RPBE predicts that a single Ga adatom on Hf(0001) (remark: the same calculation in r2SCAN+rVV10 missed its lab check on barriers; the slab's magnetism may be an artefact) has a hopping diffusion barrier in the easiest direction of 0.222 eV.

DFT-LDA gives a (001) superlattice composed of the perovskites SrTiO3 and SrZrO3 (repeating sequence of 2 then 2 cation planes, unstressed cell) (remark: not checked against measurements) an energy relative to 0.5 perovskite SrTiO3 + 0.5 perovskite SrZrO3 of 71.2 meV per formula unit.

optB88-vdW//rev-vdW-DF2 gives the loss of one H atom from adsorbed CH2CHCHCH to the Hf/N-terminated HfN(100) surface, leaving CHCHCHCH* and H* (remark: the same calculation in rev-vdW-DF2 missed its lab check) an activation barrier from the adsorbed reactant of 1.01 eV.

LC-ωPBE-D3(BJ)/SMD//B3LYP-D4 predicts that OH⁻-induced splitting of the Ge–N bond in the oxidized germanium nitride surface model GeF3-NHGe(OH)3 under aqueous conditions (3 additional explicit water molecules, 1 M etchant, associative pathway, not the lowest path found) (remark: this method missed its lab check; rough, as a constrained structure stands in for a saddle) has a Gibbs energy barrier at 25 °C (largest rise from the reactants or any minimum reached first) of 41.7 kJ/mol.